Computed values

With r²SCAN, we obtain for Fe substituting for P in AgCu2PS4 (space group Pmn21) (1 in 4) an a-axis length of 7.608 Å, a lattice parameter b of 6.294 Å, a cell parameter along the c axis of 6.218 Å, a doped-site bond distance d_avg, averaged over the 4 nearest neighbours of 2.197 Å and a change in cell volume per atom of 0.780 %.

Calculations on an Ag atom occupying a Ti lattice site in B2 CoTi (space group #221) (12.5% Ag) with r²SCAN (remark: doubtful) yield an a-axis length of 2.986 Å, a doped-site bond distance d_avg, averaged over the 8 nearest neighbours of 2.668 Å and a change in cell volume per atom of -0.291 %.

With PBEsol, we obtain for TiAg4Se4 (space group #82) an a-axis length of 6.080 Å and a cell parameter along the c axis of 11.61 Å.

With r²SCAN, we obtain for a Co atom occupying an Au lattice site in TlAuS2 (space group #127) (1 in 8) an a-axis length of 7.573 Å, a cell parameter along the c axis of 3.480 Å, a doped-site bond distance d_avg, averaged over the 4 nearest neighbours of 2.211 Å and a change in cell volume per atom of -0.983 %.

With r²SCAN, we obtain for Ni substituting for Cu (site 4 of 4) in CoCu (space group P3m1) (25% Ni) an a-axis length of 2.487 Å, a cell parameter along the c axis of 16.38 Å, a doped-site bond distance d_avg, averaged over the 12 nearest neighbours of 2.490 Å and a change in cell volume per atom of -1.315 %.

Calculations on CuV2 (space group #69) with r²SCAN yield an a-axis length of 3.178 Å, a lattice parameter b of 3.836 Å, a cell parameter along the c axis of 12.45 Å, a volumetric mass density of 7.237 g/cm^3, an average nearest-neighbor distance of 2.491 Å and an avg. distance from V to its 14 NNs of 2.719 Å.

With PBEsol, we obtain for an Au atom occupying a Pd lattice site (site 2 of 3) in Sn3InPd4Ba2 (space group #21) (1 in 12) an a-axis length of 6.671 Å, a lattice parameter b of 6.699 Å, a cell parameter along the c axis of 10.69 Å, a doped-site bond distance d_avg, averaged over the 4 nearest neighbours of 2.747 Å and a change in cell volume per atom of 0.543 %.

Calculations on Ga5InAs3Sb3 (space group #25) with r²SCAN yield an a-axis length of 4.223 Å, a lattice parameter b of 4.224 Å and a cell parameter along the c axis of 17.93 Å.

Calculations on a Sr atom occupying a Mg lattice site in magnesium tetraboride (space group #62) (1 in 8) with r²SCAN yield an a-axis length of 5.467 Å, a lattice parameter b of 4.395 Å, a cell parameter along the c axis of 7.601 Å, a doped-site bond distance d_avg, averaged over the 5 nearest neighbours of 2.613 Å and a change in cell volume per atom of 2.800 %.

Measurements on FeNi3 (Pm-3m) find a = 3.54 Å (L1_2). With PBEsol, we obtain for L12 FeNi3 an a-axis length of 3.488 Å, a volumetric mass density of 9.074 g/cm^3, an average nearest-neighbor distance of 2.467 Å and an avg. distance from Ni to its 12 NNs of 2.467 Å.

With r²SCAN, we obtain for a Fe atom occupying a W lattice site (next to 4 V and 4 W) in W2VNb (space group #216) (6.25% Fe) an a-axis length of 6.286 Å, a doped-site bond distance d_avg, averaged over the 8 nearest neighbours of 2.688 Å and a change in cell volume per atom of -1.054 %.

With r²SCAN, we obtain for AlTi4 (space group #74) an a-axis length of 4.463 Å, a lattice parameter b of 5.593 Å, a cell parameter along the c axis of 13.26 Å, a volumetric mass density of 4.383 g/cm^3, an average nearest-neighbor distance of 2.691 Å and a min. internuclear distance of 2.610 Å.